formula & case & functional & remark & result \\
\hline
reaction Rh(EtCp)(cod)* → Rh(EtCp)* + cod* on Rh(111) & cod: 1,5-cyclooctadiene & rev-vdW-DF2 & this method puts whole depositions too far uphill & energy of reaction with all species adsorbed separately -1.35 eV \\
the reaction CH3NCH2* + O* → CH3NCH* + OH* on Ru(0001) & - & optB88-vdW//rev-vdW-DF2 & not checked against measurements & energy of reaction with all species adsorbed separately 0.27 eV \\
surface reaction Al(CH3)F2_ads → Al(CH3)F_ads + F_ads on NiAl(110), Al/Ni termination & - & optB88-vdW//rev-vdW-DF2 & this method puts whole depositions too far uphill & energy of reaction with all species adsorbed separately 0.73 eV \\
a-SiO2 (4.1 OH/nm²) & reaction O-H* + IMe → O* and (IMe·H)* (IMe = 1,3-dimethylimidazol-2-ylidene), 1.45 nm² surface unit cell & rev-vdW-DF2//r2SCAN+rVV10 & not checked against measurements; one patch of a glass that a learned potential made; the reference surface relaxed to a lower form; the slab has a lower form & reaction energy to the adsorbed products, relative to the separated reactants -2.17 eV \\
reaction N2* → 2 N* on N/Ti-terminated TiN(100) & - & rev-vdW-DF2 & not checked against measurements & energy of reaction with all species adsorbed separately 2.48 eV \\
elementary step Si2* → 2 Si* on Al3Sc(111) with mixed Al/Sc termination & - & r2SCAN+rVV10//rev-vdW-DF2 & not checked against measurements & energy of reaction with all species adsorbed separately -1.01 eV \\
clean Si(001)-(2×1) with one top-layer Sn neighbour that is not bonded to the reaction site, at the nearest like site & reaction PH3(g) → PH2* + H* (dissociative adsorption) at the two atoms of one dimer (bare Si and bare Si), surface cell area 2.36 nm² & rev-vdW-DF2//r2SCAN+rVV10 & not checked against measurements & E_rxn (product vs. separated reactants) -2.09 eV \\
the reaction OSiO* → SiO* + O* on Al/Ir-terminated IrAl(110) & - & r2SCAN+rVV10//rev-vdW-DF2 & not checked against measurements; a pose that displaces a surface atom is lower & energy of reaction with all species adsorbed separately 0.78 eV \\
reaction Ti(N(CH3)2)2(Cp)* → Ti(N(CH3)2)(Cp)* + N(CH3)2* on Si-terminated C54-TiSi2(111) & - & optB88-vdW//rev-vdW-DF2 & this method puts whole depositions too far uphill & energy of reaction with all species adsorbed separately -0.55 eV \\
CH2CO* → CH2* + CO* on Si-terminated CoSi2(111) & - & rev-vdW-DF2 & not checked against measurements & energy of reaction with all species adsorbed separately -0.13 eV \\
surface reaction Al(N(CH3)2)2Br(ads) → Al(N(CH3)2)2(ads) + Br(ads) on Al3Ta(110) with Al termination & - & optB88-vdW//rev-vdW-DF2 & this method puts whole depositions too far uphill & energy of reaction with all species adsorbed separately 0.60 eV \\
surface reaction CNH_ads → CN_ads + H_ads on CoSi(100), Co/Si termination & - & r2SCAN+rVV10//rev-vdW-DF2 & not checked against measurements; the slab's lower magnetic state isn't used & energy of reaction with all species adsorbed separately 0.31 eV \\